Computed values

* BCT-zinc oxide: SOGGA (remark: doubtful) low-frequency dielectric constant 10 [measured: ZnO (wurtzite, P63mc): static permittivity = 8.2 (clamped (constant strain), infrared reflectivity)]
* tetragonal B<sub>4</sub>PAsSb<sub>2</sub> [#121], (001)-plane biaxial strain: -1.5%: DFT-LDA computed VBM–CBM gap 0.6 eV
* trigonal SrBeSbH [#156], +3% [0001] uniaxial strain, lateral dimensions fixed: DFT (PBEsol) (remark: without LO-TO splitting) highest optical phonon frequency at Γ 1435 cm-1
* tetragonal Au<sub>2</sub>ZnGeTe<sub>4</sub> [#82]: PET-OMat-S (machine-learned potential) V/N 31 A^3/atom